Calculated properties

Mn5Si3-type Y5Si3, Pt substitutional on Si, 1 in 12 by r²SCAN+SOC => substitution energy E_sub -0.25 eV